Bi4GeTe7 (space group P-3m1); revPBE+D3; calculated least direct gap: 0.37 eV; vs expt.: band gap = 0.22 eV (0 K)